Computed values

rhombohedral Sr8SnPbO12 (R-3, rhombohedral), -1% uniaxial strain along [11-20]
functional: AM05
calculated smallest direct gap: 2.434 eV

monoclinic MgHgZn2TeSe3 (Cm, monoclinic), +3% biaxial strain in the (001) plane
functional: HSE06 hybrid DFT
calculated smallest direct gap: 1.686 eV
hole mass (harmonic mean over directions): 0.314 m_e
energy relative to the unstrained cell: 7.903 meV/atom
mean in-plane stress, positive in tension: 1.594 GPa